Calculated properties

| Crystal | Case | Theory | Remark | Result |
|---|---|---|---|---|
| bare copper(111) | bis(hexafluoroacetylacetonato)copper adsorbed on a full inhibitor layer of butanethiol (bound by BuSH → C4H9S* + ½ H2; 6.1 per nm²), supercell area of 1.48 nm² | rev-vdW-DF2//r2SCAN+rVV10 | not checked against measurements | molecular adsorption energy (negative if bound) -1.08 eV |
| TiN(111), with a full layer of O in the places of the next N, and H on one O in three, carrying the product of O-H* + Mo(NMe2)4 → O-Mo(NMe2)3* + HNMe2 | H2 adsorbed, supercell area of 0.93 nm² | transition-state theory on r2SCAN+rVV10 | not checked against measurements; the precursor's own reaction is doubtful | Arrhenius activation energy of molecular desorption (250 °C) 0.03 eV; log10 of the prefactor of molecular desorption in s⁻¹ (250 °C) 13.2; log10 of the rate constant of molecular desorption in s⁻¹ (150 °C) 12.8; log10 of the rate constant of molecular desorption in s⁻¹ (250 °C) 12.9; log10 of the rate constant of molecular desorption in s⁻¹ (350 °C) 12.9; log10 of the rate constant of molecular desorption in s⁻¹ (450 °C) 12.9 |
| a-HfO₂ (6.7 OH/nm²) | reaction O-H* + SiMe2(C2H4CF3)(NMe2) → O-SiMe2(C2H4CF3)* + HNMe2 (SiMe2(C2H4CF3)(NMe2) = (dimethylamino)dimethyl(3,3,3-trifluoropropyl)silane), 1.19 nm² surface unit cell, gas-phase pressure of 10 Pa | transition-state theory on rev-vdW-DF2//r2SCAN+rVV10 | this method missed its lab check on sticking probabilities; a higher saddle may lie on the way; an upper limit; one patch of a glass that a learned potential made | Arrhenius activation energy of the reaction from the adsorbed state (250 °C) 0.83 eV; log10 of the rate constant of the reaction from the adsorbed state in s⁻¹ (250 °C) 4.2; log10 of the reaction probability per collision (250 °C) -7.2 |
| bare ruthenium(0001) | reaction Ru(EtCp)2 → C14H17Ru* + H* (by C-H scission; Ru(EtCp)2 = bis(ethylcyclopentadienyl)ruthenium) at a full inhibitor layer of acetone (bound by acetone → C3H5O* + ½ H2; 4.4 per nm²), less one molecule per cell,, supercell area of 1.57 nm² | rev-vdW-DF2//r2SCAN+rVV10 | not checked against measurements; an unconfirmed saddle; the inhibitors move aside, over an unknown barrier | transition-state energy (relative to the separated reactants) -0.06 eV; activation barrier (from the adsorbed state) 0.93 eV; shift of the transition-state energy by the inhibitor (inhibited less uninhibited surface, each at its best site) 1.78 eV |
| bare tungsten(110) | reaction Hf(NMe2)4 → C8H23HfN4* + H* (by C-H scission; Hf(NMe2)4 = tetrakis(dimethylamido)hafnium) at a full inhibitor layer of acetone (bound by acetone → C3H5O* + ½ H2; 4.7 per nm²), 1.48 nm² surface unit cell, gas-phase pressure of 10 Pa | transition-state theory on r2SCAN+rVV10 | not checked against measurements; a product has no bond to the surface, and might desorb; an unconfirmed saddle; assumes that the H is carried off; with estimated vibrations | log10 of the net rate per site in s⁻¹, ignoring competing reactions (150 °C) -18.7; log10 of the net rate per site in s⁻¹, ignoring competing reactions (250 °C) -16.4; log10 of the net rate per site in s⁻¹, ignoring competing reactions (350 °C) -14.9 |
| O-Mo(NtBu)2(NMe2)* on amorphous Ta₂O₅ (4.7 OH nm⁻²) formed from (tBuN)2(NMe2)2Mo and O-H* by HNMe2 elimination | reaction Mo(NtBu)2(NMe2)* + H2 → MoH(NtBu)(NHtBu)(NMe2)*, supercell area of 1.27 nm² | r2SCAN+rVV10 | one patch of a glass that a learned potential made; the reference surface relaxed to a lower form; the slab has a lower form | Bader charge of the reacting Mo atom at the transition state 2.30 e; Bader charge of the reacting N atom at the transition state -1.11 e |
| SiOCH, modeled as methylated amorphous SiO₂ with 2.8 Si-CH₃ and 1.4 OH per nm² | reaction C3H9Si* + HNMe2 → C5H15NSi + H* (HNMe2 = dimethylamine) at a full inhibitor layer of (dimethylamino)trimethylsilane (bound by SiMe3(NMe2) + H* → SiC3H9* + C2H7N; 0.7 per nm²), supercell area of 1.45 nm² | r2SCAN+rVV10 | this method missed its lab check on layers' densities and losses; one patch of a glass that a learned potential made; the slab may have a lower form | reaction energy (from the separated reactants to the adsorbed products) 0.23 eV; reaction energy (from the separated reactants to the separated products) 1.01 eV; desorption energy of the gaseous product 0.77 eV |
| a-Al₂O₃ (7.2 OH/nm²) | reaction MoCl5 → MoCl4* + Cl* at a full inhibitor layer of octylphosphonic acid (bound by OctPO3H2 → OctPO3H2*; 4.5 per nm²), less one molecule per cell,, 1.11 nm² surface unit cell, gas-phase pressure of 10 Pa | transition-state theory on rev-vdW-DF2//r2SCAN+rVV10 | not checked against measurements; an unconfirmed saddle; one patch of a glass that a learned potential made; the reference layer relaxed to a lower form; the slab has a lower form; with estimated vibrations | log10 of the rate constant of the reaction from the adsorbed state in s⁻¹ (400 °C) -4.4 |